DFT results

Compound & Space group & System & Functional & Remark & Result \\
\hline
V₄Rh₁₆Zn₁₉Ge & Pm, No. 6 & - & r²SCAN & - & volume 13 Å³ per atom \\
HfRh(010) slab & Cmcm, No. 63 & - & r²SCAN & - & work function 4.1 eV \\
RhSnF7 & Imma & - & HSE06 & - & theoretical band gap 3.5 eV \\
c-Zr3N4 & I-43d & (310) surface & r²SCAN & may be polar & surface energy 2.3 J/m² \\
CaBi2O4 & I4/mmm & - & HSE06 & - & theoretical least direct gap 1.89 eV \\
LuScAl & P4mm, No. 99 & - & r²SCAN & the magnetic order is undecided & largest atomic moment 0.25 μB; magnetisation 0.00 T; size of the spin polarisation at Fermi level 0.00 %; lead of parallel spins over the best other order -1 meV per magnetic atom \\
VMo₂CrAl₆Si₂ & P1, No. 1 & - & r²SCAN & - & density 4.86 g/cm³; energy above competing phases 108 meV/atom; cohesive energy 4.46 eV/atom; states at Fermi level 0.31 per eV per atom \\
Cu₂BeGeS₄ & I-4, No. 82 & - & a search for surface states (r2SCAN) & may differ on a face or cut of like energy; a learned potential puts a cut that couldn't be used 0.37 J/m² lower & theoretical reach of filled surface states into the gap 0.00 eV; theoretical reach of empty surface states into the gap 0.07 eV \\
HgCd₂ZnO₄ & P3m1, No. 156 & - & r²SCAN & - & formation energy -1.1 eV per atom \\
BeAu₂O₄ & I4₁/a, No. 88 & - & r2SCAN+rVV10 & - & volume 12 Å³ per atom \\
LuWN₃ & C2/c, No. 15 & - & r²SCAN & - & theoretical band gap 2.4 eV \\
Zr4Pb3C2 & P63/mmc & - & r²SCAN & - & magnetic moment 0.0 μB per atom \\
CsNaAl2Te2S2 & C2/c & - & r2SCAN+rVV10 & - & volume 32 Å³ per atom \\
Ni₄Zn₂AlGe(01-18) slab & R-3m, No. 166 & nonmagnetic calculation & r²SCAN & - & surface energy 1.5 J/m² \\
Ba₂BiInO₆ & Fm-3m, No. 225 & - & r²SCAN & - & magnetic moment 0.0 μB per atom \\
LiCaPd & P4/nmm & - & r²SCAN & - & density 4.06 g/cm³; energy above competing phases 27 meV/atom; cohesive energy 3.06 eV/atom; states at Fermi level 0.39 per eV per atom \\